DFT results

monoclinic ZrO2 [P21/c], Cl on O's site next to interstitial H, charge +1, spin 1/2, on the O site with 3 Zr at a mean 2.09 Å, about C1 symmetry, nucleus: O with 4 Zr at 2.11 to 2.30 Å, 2.11 Å from the atom with the most spin / HSE06 hybrid DFT (remark: this charge is never the stable one) / ¹⁷O Fermi contact term 1.09 MHz / axial component of the ¹⁷O hyperfine tensor, (A∥ − A_iso)/2 -7.71 MHz / oxygen-17 quadrupole coupling constant (QCC) -0.54 MHz / electric field gradient asymmetry parameter 0.74 / Voronoi spin population of the atom 0.074 electrons / spin-up minus spin-down p occupation in the atom's PAW sphere 0.019 electrons
low-cristobalite SiO₂(101) carrying 4.9 single (Q³) SiOH groups per 100 Å², reaction O-WCl5* + NH3 → O-WCl4(NH2)* + HCl (co-reactant's ligand exchange; following O-H* + WCl6 → O-WCl5* + HCl; the grafted W is bonded to one O of the surface), periodic cell with a 1.63 nm² cross section / transition-state theory on RPBE//r2SCAN+rVV10 (remark: r2SCAN+rVV10 missed its lab check on barriers; this method's largest rise lies between other states) / log10 of the first-order rate constant in s⁻¹ for barrier crossing from the adsorbed state at 300 °C 2.1 / log10 of the first-order rate constant in s⁻¹ for barrier crossing from the adsorbed state at 400 °C 3.7
B4 ZnO, substitutional gold impurity at the zinc site, charge-state-specific ground-state geometry / HSE06 hybrid DFT (remark: it may have changed its form; not checked against measurements) / formation enthalpy change of the defect in charge state 0 with -2% equibiaxial strain in the (001) plane 201 meV
beta-Ga₂O₃, substitutional bismuth impurity at the gallium site, oct. Ga site, charge state 0 / DFT (PBEsol) / minimum principal value of the onsite force-constant tensor Φii of the bismuth atom 13.7 eV/Å² / on-site force constant of Bi along the intermediate principal axis 18.3 eV/Å² / maximum principal value of the onsite force-constant tensor Φii of the bismuth atom 21.0 eV/Å²
a-InZnO (In:Zn = 2:1), In atom (bonded to 5 O at 2.05 to 2.25 Å), undefected host, quenched structure no. 6 / HSE06 on r2SCAN geometries (remark: such values missed their lab check, which had only other elements; a learned potential made the glass) / ¹¹⁵In NQCC (C_Q) -210 MHz
dicobalt hexacarbonyl tert-butylacetylene adsorbed on fluorinated bixbyite In2O3(111), with 3.4 bridging F per nm², molecularly adsorbed at 0.56 per nm² / r2SCAN+rVV10 / adsorbate net charge from Bader analysis 0.00 e / E_vac(after adsorption) − E_vac(before adsorption) -0.22 eV
Ta at the Σ3 (111)[1-10] STGB in bcc W, substitutional (W replaced), solute loading 2.87 atoms per nm² / PBEsol + Landauer transport (remark: the same calculation in r2SCAN missed its lab check on pure metals' clean boundaries; the functionals differ widely on the added resistance; may not be converged) / additional specific resistance due to the solute -0.060 fΩ m² / areal resistance 1.35 fΩ m² / average probability of electron reflection 55.6 % / Landauer G/A 0.4125 ×10¹⁵ S/m²
4H-SiC [P6₃mc], pair made of a substitutional sulfur impurity at the carbon site and a substitutional vanadium impurity at the silicon site, 4H polytype, charge +1, spin 1, on the quasi-cubic site of C and the quasi-cubic site of Si, about C3v symmetry, nucleus: V with 4 C at 1.98 to 2.48 Å and 1 S at 2.31 Å, part of the defect and with the most spin / HSE06 hybrid DFT / Voronoi spin population of the atom 1.790 electrons / s-projected spin magnetization within the atom's PAW sphere 0.014 electrons / spin-up minus spin-down p occupation in the atom's PAW sphere 0.006 electrons / integrated d spin density inside the atomic PAW sphere 1.716 electrons